First-principles data

r²SCAN+rVV10 gives In$_4$Mg$_7$La$_3$ (C2/m) an atomic volume of 26.1 Å3/atom.
PBE0, of the electrons alone, at long wavelengths predicts that zircon-type TaBO$_4$ has a linear birefringence of 0.019 and an index of refraction (n) of 2.100.
r²SCAN+U gives V$_3$Fe$_2$ZnO$_{11}$ (P$\bar{1}$) a magnetic moment per atom of 0.00 μB/atom.
r²SCAN+rVV10 gives SnZnAsP (I2$_1$2$_1$2$_1$) a shear modulus of 39 GPa and a modulus of elasticity in tension of 99 GPa.
HSEsol predicts that Al4SbAs3 (P-43m) (remark: without LO-TO splitting) has an ω$_{max}$(Γ) of 398 1/cm.
r²SCAN+rVV10 gives Y$_2$PbSi$_2$Se$_8$ (Cc) (remark: without LO-TO splitting) an ω$_{max}$(Γ) of 449 1/cm.
DFT-r2SCAN gives alpha-Si3N4 (P31c) a formation energy of -1.28 eV per atom. Experiment gives it a formation enthalpy of -828.9 kJ/mol (α).
DFT-r2SCAN gives the (100) surface plane of Fe$_2$Bi$_5$O$_{12}$ (C2/m) a surface energy per unit area of 0.40 J m-2.
r²SCAN+rVV10 gives CaPtP (P63/mmc) an atomic volume of 19.7 Å3/atom.
DFT-PBEsol gives Bi$_2$Mg$_2$La (P$\bar{3}$m1) (wavelength: 633, thickness: 10) a smallest eigenvalue of the plasma frequency tensor of 1.26 eV, a ratio of the second-largest to the largest principal plasma energy of 1, an optical reflectance for 633 nm light of 48 %, a Q$_{LSP}$ (−ε′/ε″) at 633 nm of 0.00, a lightness in CIE L*a*b* colour space of 73 and a redness (a*) of 1.
DFT-r2SCAN gives the (312) surface plane of GaZr$_2$ (I4/mcm) a surface energy per unit area of 1.85 J m-2.
r²SCAN, harmonic predicts that Sc$_3$LiO$_4$ (Pm$\bar{3}$m) has a lowest Γ-point optical phonon frequency (r2SCAN, negative if imaginary) of 225 1/cm, a highest Γ-point phonon frequency without LO-TO splitting (r2SCAN) of 521 1/cm, a DFT (r2SCAN) frequency of the lowest-lying period-doubling lattice mode (imaginary taken as negative) of 160 1/cm, a r2SCAN most negative phonon frequency (0 if no imaginary modes) of 0 1/cm, a highest phonon frequency calculated with r2SCAN of 521 1/cm and a ⟨ω$_{ph}$⟩ (r2SCAN) of 351 1/cm.
DFT-r2SCAN gives Ag5Si2 (Cmcm) a formation energy of 0.28 eV per atom.
derived from Eliashberg theory (on r²SCAN's linear response, with PBEsol's spin-orbit correction) gives ScRu4Sn3 (I4/mmm) a depairing current density J$_d$ of the defect-free crystal of 0.00 MA/cm².
DFT-r2SCAN predicts that orthorhombic Sm2InTe (Cmcm) has a formation energy of -1.18 eV per atom.
r²SCAN+rVV10 gives AlTe (P6$_3$/mmc) a formation energy of -0.44 eV per atom.
r²SCAN, with independent particles gives Cs3MnH5 (I4/mcm) (gap: own, wavelength: 365, period: 100, width: 30, height: 150) a film n at 365 nm of 2.01 and an extinction coefficient k of the film at 365 nm of 0.28.
r²SCAN+U gives Mo$_2$GdTlO$_8$ (Pbcn) a formation energy of -2.33 eV per atom.
DFT-r2SCAN gives Zn2Sn2AsP3 (C2) an electronic contribution to the dielectric constant from r2SCAN of 11.18.
DFT-r2SCAN predicts that the (010) surface plane of Nb$_2$ScO$_6$ (P2$_1$/c) has a surface energy per unit area of 0.97 J m-2.
HSEsol predicts that GaLaTe$_2$ (R$\bar{3}$m) has a calculated minimum vertical gap between the valence and conduction bands of 1.72 eV, a calculated band gap in the presence of spin-orbit coupling of 0.51 eV, a crystallographic density D$_x$ of 5.79 g/cc and an energy relative to competing phases of 141 meV atom⁻¹.
DFT-r2SCAN gives MnCr2Se4 (C2/m) a bulk modulus K of 62 GPa.
Boltzmann equation in PET-OMat, on a structure that the potential relaxed and DFT didn't gives LiCrGeO4 (Imma) (temperature: 300) (remark: without scattering by spins) a κ$_L$ along b at 300 K (BTE, MLIP) of 17.72 W/mK and a c-axis lattice thermal conductivity at 300 K from the Boltzmann transport equation with a machine-learned potential of 20.24 W/mK.
DFT-r2SCAN predicts that RhZrGe (Pnma) has a shear modulus of 87 GPa and a modulus of elasticity in tension of 224 GPa.
DFT-r2SCAN gives PbTi$_4$C$_3$ (P6$_3$/mmc) a shear modulus of 122 GPa and a modulus of elasticity in tension of 296 GPa.
DFT-r2SCAN gives the (110) surface plane of InNdSrO$_4$ (I4mm) a surface energy per unit area of 0.70 J m-2.
r²SCAN, with HSE06's ε∞ predicts that Gd5Y3O12 (C2) has an ε$_s$ of 13.6.
DFT-r2SCAN gives Nb$_4$TaBa$_2$O$_9$ (P4/mmm) a root mean square Fermi velocity of 5.92 10⁵ m/s, an a-axis plasma frequency of 3.69 eV, a plasma frequency along the b axis of 3.69 eV and a c-axis plasma frequency of 0.87 eV.
G0W0 with the Wannier-Mott model (from r²SCAN) gives Mg3ZnTe4 (P-43m) a lowest zero-momentum exciton energy E$_X$ (G0W0/BSE) of 3.43 eV.
DFT-r2SCAN predicts that the (10-14) surface of CaZnO2 (R-3m) has a surface energy per unit area of 0.64 J m-2.
r²SCAN+rVV10 gives Sn$_2$Sr$_5$As$_6$ (Pbam) an orientationally averaged coefficient of linear thermal expansion α$_L$ at 300 K from fully quasiharmonic r²SCAN calculations of 14.2 ×10⁻⁶ K⁻¹ and a r²SCAN fraction of the positive part of CTE(300 K) compensated by modes with γ$_i$ < 0 of 0.00 %.
DFT-r2SCAN predicts that the (120) surface of Mg2Co5B4 (Pbam) has a surface energy per unit area of 2.21 J m-2.